Calculated properties

Crystal, Symmetry, Theory, Remark, Energy relative to the composition-weighted average of BaAgCuAs₂ and BaLiCuAs₂ in their P4/nmm forms [meV per atom]
tetragonal Ba₂LiAgCu₂As₄, P4̄m2, MS0, doubtful: it includes the strain energy of another functional's geometry, -16.55